When Ba5(S3)(HF2)2F6 (space group P1) is calculated with r2SCAN+rVV10, the net magnetization is 0.00 μ_B/atom.

When Lu2YBi3 (space group P6_3/mcm, No. 193) is calculated with r2SCAN, the net magnetization is 0.00 μ_B/atom.

When MgSO3·6H2O (space group R3) is calculated with r2SCAN+rVV10, the net magnetization is 0.00 μ_B/atom.

We ran r2SCAN+rVV10 on NiSeI (space group P3m1, No. 156) and found that its net magnetization is 0.36 μ_B/atom.

We ran r2SCAN+rVV10 on BaTcI6 (space group R-3m, No. 166) and found that its net magnetization is 0.00 μ_B/atom.

When Ca12La (space group I4/m, No. 87) is calculated with PBE, the net magnetization is 0.00 μ_B/atom.

We ran r2SCANh on HgZr2O4F2 (space group C2/m) and found that its net magnetization is 0.00 μ_B/atom.

We ran r2SCAN+rVV10 on YTiS3 (space group Pnma, No. 62) and found that its net magnetization is 0.20 μ_B/atom.

When TiMoAl (space group P6_3/mmc, No. 194) is calculated with r2SCAN, the net magnetization is 0.00 μ_B/atom.

We ran r2SCAN on LiYPt2 (space group Fm-3m, No. 225) and found that its net magnetization is 0.00 μ_B/atom.

We ran r2SCAN on Fe2GaIrO6 (space group R3, No. 146) and found that its net magnetization is 0.00 μ_B/atom.

When SrAlSi (space group P-6m2, No. 187) is calculated with PBE, the net magnetization is 0.00 μ_B/atom.

We ran r2SCAN+U on Sr2Fe4Cr2O11 (space group C2, No. 5) and found that its net magnetization is 0.00 μ_B/atom.

We ran r2SCAN+rVV10 on K3Sc(PO4)2 (space group P-3, No. 147) and found that its net magnetization is 0.00 μ_B/atom.

We ran r2SCAN on LiCo3Rh4 (space group I4/mmm) and found that its net magnetization is 1.37 μ_B/atom.

We ran r2SCAN on LuNi2B2C (space group I4/mmm) and found that its net magnetization is 0.00 μ_B/atom.